Computed values

[the study of a defect (r2SCAN, against HSE06's band edges)] Nd1 S6 Tm3 (P21/m), silver interstitial (Ag_i): defect formation energy at mid-gap under the most favorable growth conditions = 0.40 eV, interstitial incorporation energy of silver from its elemental phase, with the Fermi level at the centre of the band gap = 0.40 eV
[the study of a defect (r2SCAN+rVV10, against HSE06's band edges)] Ag2 Ge1 Mg1 Se4 (I-4), nickel interstitial (Ni_i): defect formation energy at mid-gap under the most favorable growth conditions = 1.61 eV, interstitial E_f at EF = Eg/2 (elemental chemical potential) = 1.15 eV
[the study of a defect (r2SCAN, against HSE06's band edges)] skutterudite cobalt triarsenide (Im-3), silver interstitial (Ag_i): defect formation energy at mid-gap under the most favorable growth conditions = 2.00 eV, interstitial E_f at EF = Eg/2 (elemental chemical potential) = 2.00 eV
[the study of a defect (r2SCAN, against HSE06's band edges)] B1 zinc oxide, fluorine interstitial (F_i): defect formation energy at mid-gap under the most favorable growth conditions = 2.90 eV, interstitial E_f at EF = Eg/2 (elemental chemical potential) = 0.00 eV
[the study of a defect (r2SCAN, against HSE06's band edges)] Mo1 O5 Zr1 (C2/c), chlorine interstitial (Cl_i): defect formation energy at mid-gap under the most favorable growth conditions = 1.65 eV, interstitial E_f at EF = Eg/2 (elemental chemical potential) = 0.45 eV
[the study of a defect (r2SCAN+rVV10, against HSE06's band edges)] Ag1 In1 Mg2 Se4 (Cm), cobalt interstitial (Co_i): defect formation energy at mid-gap under the most favorable growth conditions = 1.55 eV, interstitial E_f at EF = Eg/2 (elemental chemical potential) = 1.46 eV
[the study of a defect (r2SCAN, against HSE06's band edges)] O3 Sn1 Ta1 (C2), arsenic interstitial (As_i): defect formation energy at mid-gap under the most favorable growth conditions = -0.34 eV, interstitial E_f at EF = Eg/2 (elemental chemical potential) = -0.50 eV
[the study of a defect (r2SCAN, against HSE06's band edges)] O6 Pd1 Sr1 Te1 (P312), antisite tellurium on the palladium sublattice (Te_Pd): defect formation energy at mid-gap under the most favorable growth conditions = -0.33 eV
[the study of a defect (r2SCAN, against HSE06's band edges)] moganite (silica), beryllium interstitial (Be_i): defect formation energy at mid-gap under the most favorable growth conditions = 1.84 eV, interstitial E_f at EF = Eg/2 (elemental chemical potential) = 0.36 eV
[the study of a defect (r2SCAN, against HSE06's band edges)] sinoite (disilicon dinitride oxide), cobalt interstitial (Co_i): defect formation energy at mid-gap under the most favorable growth conditions = 3.22 eV, interstitial E_f at EF = Eg/2 (elemental chemical potential) = 3.22 eV
[the study of a defect (r2SCAN, against HSE06's band edges)] alpha-germanium nitride, chromium atom occupying a germanium lattice site (Cr_Ge): defect formation energy at mid-gap under the most favorable growth conditions = 1.18 eV
[the study of a defect (r2SCAN, against HSE06's band edges)] As1 Cd2 Ge2 P3 (C2), sodium interstitial (Na_i): defect formation energy at mid-gap under the most favorable growth conditions = 1.30 eV, interstitial E_f at EF = Eg/2 (elemental chemical potential) = 0.24 eV
[the study of a defect (r2SCAN+rVV10, against HSE06's band edges, with one trapped carrier's self-interaction removed)] TaTeCl9 (C2/c), Hf on Ta's site: defect formation energy at mid-gap under the most favorable growth conditions = 0.82 eV
[the study of a defect (r2SCAN, against HSE06's band edges)] zincblende cadmium telluride (F-43m), nitrogen interstitial (N_i): defect formation energy at mid-gap under the most favorable growth conditions = 4.60 eV, interstitial E_f at EF = Eg/2 (elemental chemical potential) = 3.57 eV
[the study of a defect (r2SCAN+rVV10, against HSE06's band edges)] GaAl3Sb4 (P-43m), Pd on Al's site: defect formation energy at mid-gap under the most favorable growth conditions = 2.42 eV
[the study of a defect (r2SCAN, against HSE06's band edges)] zinc-blende GeSi (F-43m), Rh on Si's site: defect formation energy at mid-gap under the most favorable growth conditions = 2.46 eV